compound & space group & case & functional & remark & result \\
\hline
InAs (F-43m) with Y on 6.25% of the In sites (1.1×10²¹ cm⁻³) & - & periodic array of neutral dopants, at the undoped r2SCAN+rVV10 lattice, no spin-orbit coupling & TASK on r2SCAN geometries & not checked against measurements & impurity scattering potential for electrons (rms matrix element times cell volume) at q = 1.03 Å⁻¹ and 1.19 eV from the conduction band edge 99 eV Å³ \\
polar orthorhombic (Pca21) HfO2 with Sr on 3.12% of the cation sites and compensating vacancies on 1.56% of the O sites & - & stress-free, one quasi-random Hf31SrO63 cell, uniform polarization reversal through the tetragonal structure & PBEsol & not checked against measurements & ferroelectric switching barrier 69.3 meV per formula unit; energy of the polarization-reversed state with respect to the starting state, for a fixed dopant arrangement 26.0 meV per formula unit; switched charge density along c divided by two (Ps) 49.5 μC/cm² \\
α-germanium monotelluride & R3m, no. 160 & bismuth-for-tellurium substitution, using elemental reference phases for the atomic chemical potentials & HSE06 & not checked against measurements & formation energy (EF = Eg/2) 0.69 eV; stable charge state q at midgap EF -1 e; E_form at the VBM (q = -1) 1.05 eV \\
amorphous InGaZnO4 quenched at 3 K/ps & - & Ga atom (with a share of the trapped electrons; neighbours O at 1.84, 1.87 and 1.89 Å; nearest metal In at 2.82 Å; 1.68 Å from the defect) at an O vacancy (charge 0; the missing O was bonded to 1 In and 2 Ga; nearest metals Ga at 1.7 Å, In at 1.9 Å, Ga at 2.4 Å, In at 3.3 Å and Ga at 3.4 Å) & LAK on r2SCAN geometries & such values missed their lab check; a learned potential made the glass; the sign means little, as η is near 1 & C_Q(⁷¹Ga) 11.5 MHz; asymmetry parameter η of the electric field gradient tensor 0.83 \\
Ge(110), with one H on each top Ge atom & - & etch step (*Ge)(*GeH)2GeH + HF(g) → (*GeH)2GeHF + *GeH (HF breaking the Ge-Ge back bond), 1.36 nm² cell & r2SCAN+rVV10 & this method missed its lab check on barriers & forward barrier from the adsorbed state 1.73 eV; ΔE‡ measured from the separated reactants 1.58 eV; energy barrier for the reverse reaction 1.38 eV \\
polar orthorhombic (Pca21) ZrO2 with Ga on 3.12% of the cation sites, Sc on 3.12% of the cation sites and compensating vacancies on 1.56% of the O sites & - & stress-free, one quasi-random Zr30GaScO63 cell, lowest unconstrained path found for polarization reversal in 32 formula units & r2SCAN+rVV10 & not checked against measurements & ferroelectric switching barrier 29.9 meV per formula unit \\
HBr on TiN(111) with surface NH groups at full coverage in the next nitrogen lattice positions & - & coverage 1.08 per nm², reacted: split into Br (unbound) and H (on N), 1 Br-H bond opened & r2SCAN+rVV10 & not checked against measurements; an idealized termination; other products may be lower & reactive adsorption energy E_ads vs. gas-phase adsorbate (more negative = stronger binding) -1.00 eV \\
m-hafnium dioxide & - & carbon-for-oxygen substitution, substitutional on Wyckoff letter e (multiplicity 4), CN(Hf) = 3, CN(O) = 1, overall mean neighbour distance 2.19 Å & HSE06 & the host's gap may be too narrow & (4+/3+) CTL above the VBM 2.38 eV; (4+/3+) CTL below the CBM 3.30 eV; (+/-) CTL above the VBM 3.20 eV; (+/-) CTL below the CBM 2.49 eV; (-/2-) CTL above the VBM 3.64 eV; (-/2-) CTL below the CBM 2.05 eV \\
amorphous SiO2 with 4.1 OH per nm² & - & reaction [C4H7O2]* + Ru(EtCp)2 → EtCp* + [C4H7O2]Ru(EtCp) (Ru(EtCp)2 = bis(ethylcyclopentadienyl)ruthenium) at a full inhibitor layer of butanoic acid (bound by nPrCOOH + OH* → C4H7O2* + H2O; 3.4 per nm²), 1.45 nm² cell, gas at 10 Pa & transition-state theory on optB88-vdW//r2SCAN+rVV10 & not checked against measurements; a higher saddle may lie on the way; from a constrained structure, not a true saddle; one patch of a glass that a learned potential made; the slab has a lower form; with estimated vibrations & log10 of the forward rate constant from the adsorbed state (s⁻¹) at 250 °C -26.7 \\
fluorinated anatase TiO2 (101) slab with 10.3 F atoms per square nanometre & - & reaction Ti* + 4 F* + 4 HCl(g) → Ti vacancy + TiCl4(g) + 4 HF(g) at a top Ti atom (originally bonded to 4 O and 2 F), simulation cell with a 1.16 nm² cross-section parallel to the surface & ωB97M-V//r2SCAN+rVV10 & r2SCAN+rVV10 missed its lab check on which materials etch & overall reaction energy, normalized per atom removed 4.57 eV \\
gas-phase dissociation InEt2 → InEt + C2H5 & - & - & CCSD(T)//ωB97X-D3(BJ) & not checked against measurements & energy required to break the bond at T = 0 K 0.89 eV \\
amorphous multicomponent oxide with In, Ga and Zn cations in a mole ratio of 4:2:3 & - & In atom (bonded to 4 O; to 5 O without the defect; 2.38 Å from the defect) at an O vacancy holding one H (charge -1; as H on metal; the missing O was bonded to 3 In and 1 Zn; nearest metals In at 1.9 Å, In at 2.2 Å, In at 2.2 Å, In at 2.4 Å and Zn at 2.9 Å) & HSE06 on r2SCAN geometries & such values missed their lab check, which had only other elements; a learned potential made the glass; it may ionize in a larger cell; metals trap two of the electrons, and in HSE06 such forms are almost never as stable as charge +1 & ¹¹⁵In quadrupole coupling C_Q (eQV_zz/h) 177 MHz \\
the reaction Ir(cyclo[CCH2CH2CHCHCH2CH2CH])* → Ir* + cyclo[CCH2CH2CHCHCH2CH2CH]* on Ir(111) precovered with 3.9 C per nm² & - & 1.03 nm² cell & RPBE//rev-vdW-DF2 & the layer rearranges into a higher form than its reference, and a lower one may exist; the search may have missed a lower arrangement of the layer; a lower path may have been missed; DFT didn't follow the whole path & intrinsic activation energy of the surface step, from the adsorbed reactant 2.95 eV; reverse activation barrier from the separately adsorbed products 0.78 eV \\
CH2NC* dissociation to CHNC* + H* at the (111) surface of nickel & - & - & harmonic transition-state theory on RPBE//rev-vdW-DF2 & - & log10 of the forward rate constant in s⁻¹ at 200 °C 1.2; log10 of the forward rate constant in s⁻¹ at 300 °C 3.1; log10 of the forward rate constant in s⁻¹ at 400 °C 4.4; lg(k_rev/s⁻¹) at 300 °C, site-normalised, unit coverages 8.5 \\
reaction of [Si(OH)3(BH3)]⁻ with HF in water to give [BH4]⁻ and SiF(OH)3 & - & solutes in molecular (undissociated) form, 1 M in pure water, implicit solvation only & LC-ωPBE-D3(BJ)/SMD//B3LYP-D4 & ωB97M-V favors borates' fluorination far too much, to judge by measurements; the continuum hydrates HF too weakly & free-energy change ΔG from reactants to products at 25 °C -135.6 kJ mol⁻¹ \\
gas-phase DEA channel SnH2(NH3) + e⁻ → SnH2⁻ + NH3 & - & - & ωB97M-V//ωB97X-D3(BJ) & not checked against measurements & thermochemical threshold Eth(0 K) -0.34 eV \\
wurtzite gallium(III) nitride & P63mc, no. 186 & copper-for-gallium substitution, charge -1, spin 1/2, about Cs symmetry, nucleus: Cu with 4 N at 1.96 to 2.05 Å, part of the defect and with the most spin & DD-PBE0 on HSE06 geometries & transition-metal guests' couplings missed their lab check; the orbital term is left out, and may be large & anisotropic part (A∥ − A_iso)/2 of the ⁶³Cu hyperfine interaction 260 MHz \\
pristine Cu(111) & - & reaction [C4H9S]* + Zr(NMe2)4 → NMe2* + [C4H9S]Zr(NMe2)3* (Zr(NMe2)4 = tetrakis(dimethylamido)zirconium) at a full inhibitor layer of butanethiol (bound by BuSH → C4H9S* + ½ H2; 6.1 per nm²), surface cell area 1.48 nm², p = 10 Pa & transition-state theory on optB88-vdW//r2SCAN+rVV10 & not checked against measurements; a higher saddle may lie on the way; a product has no bond to the surface, and might desorb; a surface atom is drawn up, over an unknown barrier; an inhibitor lifts off the surface, over an unknown barrier; from a constrained structure, not a true saddle; the product can fall back, so it assumes a further step that takes 1 s; with estimated vibrations & log10(r_net / s⁻¹) per site at 150 °C, competing reactions neglected -36.0; log10(r_net / s⁻¹) per site at 250 °C, competing reactions neglected -32.5; log10(r_net / s⁻¹) per site at 350 °C, competing reactions neglected -30.0 \\
the gas-phase dissociative electron attachment e⁻ + SiH2(OEt)2 → SiH2(OEt) + OEt⁻ & - & - & ωB97M-V//ωB97X-D3(BJ) & not checked against measurements & thermochemical threshold Eth(0 K) 3.46 eV \\
indium gallium oxide (amorphous, 1 In per 5 Ga) & - & O atom (neighbours Ga at 1.89 Å (which has 3 O), Ga at 1.93 Å (5 O), Ga at 1.94 Å (4 O); 2.62 Å from the defect) at an O vacancy holding one H (charge 0; as H on metal; the missing O was bonded to 3 Ga; nearest metals Ga at 1.8 Å, Ga at 1.9 Å, Ga at 2.2 Å, Ga at 3.3 Å and In at 3.9 Å) & r²SCAN & a learned potential made the glass; the structure isn't a minimum in HSE06; this form is never the stable one in HSE06 & s-channel spin population in the atom's projector augmented-wave sphere 0.010 electrons; α minus β p-electron population in the atom's PAW sphere 0.046 electrons \\
reaction Cu(hfac)2* → Cu(CF3C(O)CC(CF3)O)(hfac)* + H* on Al-terminated θ-CuAl2(001) precovered with 2.7 CH3 per nm² & - & 1.83 nm² cell, hfac: hexafluoroacetylacetonate & harmonic transition-state theory on optB88-vdW//rev-vdW-DF2 & the same calculation in rev-vdW-DF2 missed its lab check on clean surfaces' barriers; the barrier may be too high, as the path starts above the reactants' lowest state; the surface itself rearranges; may be too fast, as any rise to the separated fragments isn't counted & log10 of the reactive uptake coefficient at 300 °C, excluding site blocking by the layer 0.0 \\
bare amorphous Al2O3 & - & reaction [C4H12NSi]* + MoCl5 → Cl* + [C4H12NSi]MoCl4* at a full inhibitor layer of (dimethylamino)trimethylsilane (bound by SiMe3(NMe2) → SiC4H12N* + CH3*; 0.9 per nm²), 1.11 nm² cell, gas at 10 Pa & transition-state theory on optB88-vdW//r2SCAN+rVV10 & not checked against measurements; from a constrained structure, not a true saddle; one patch of a glass that a learned potential made; the true top may be higher; with estimated vibrations & log10 of the forward rate constant from the adsorbed state (s⁻¹) at 400 °C -0.2 \\
bare Ru(0001) & - & reaction RuO4 → RuO3* + O* at a full inhibitor layer of N,N-dimethylaniline (bound by PhNMe2 → C8H10N* + ½ H2; 1.9 per nm²), 1.57 nm² cell, gas at 10 Pa & transition-state theory on rev-vdW-DF2//r2SCAN+rVV10 & not checked against measurements; from a constrained structure, not a true saddle; its electronic state is in doubt; other bonds change too; the inhibitors move aside, over an unknown barrier; with estimated vibrations & Arrhenius activation energy referenced to the adsorbed state at 250 °C 0.14 eV; log10 of the forward rate constant from the adsorbed state (s⁻¹) at 250 °C 11.9; log10(k_rev/s⁻¹) at 250 °C -0.6 \\
aqueous cleavage of the Si-O bond of Si(CH3)3-OSi(CH3)2(OSi(CH3)3) by acid hydrolysis with H3O⁺ & - & explicit solvation by 3 extra waters, 1 molar etchant, direct channel, not via an adduct & ωB97M-V/C-PCM//B3LYP-D4 & this method missed its lab check; the change with temperature is unreliable; probably too high, as the hydronium must stay beside the bond & lg(k/s⁻¹) per bond from Eyring theory at 80 °C and c(etchant) = 1 mol/L -1.2; lg(k/s⁻¹) per bond from Eyring theory at 160 °C and c(etchant) = 1 mol/L 0.0 \\